First-principles data

Formula; Space group; Case; Method; Result; experiment
AlGa₅N₆; #8; -; GFN1-xTB (tight binding); "shear modulus (Hill average) 52.04 GPa; Young's modulus (Hill average) 132.6 GPa; Poisson's ratio (Hill average) 0.274; Vickers hardness (empirical estimate) 7.858 GPa; longitudinal speed of sound in a polycrystal 5.809 km/s; transverse speed of sound in a polycrystal 3.243 km/s"; -
BIn₂N₄Sc; #12; -; DFT (r2SCAN); volume 11.0 Å³/atom; -
InGaPAs; Pmm2; +0.75% biaxial strain in the (001) plane; DFT (PBE); "energy relative to the unstrained cell 0.704 meV/atom; mean in-plane stress, positive in tension 0.674 GPa"; -
SeTeZn₂; #3; ε_biax = +1.2% in the (100) plane; DFT (PBEsol); calculated band gap 0.43 eV; unstrained ZnSe0.5Te0.5 (alloy, F-43m): band gap = 2.3 eV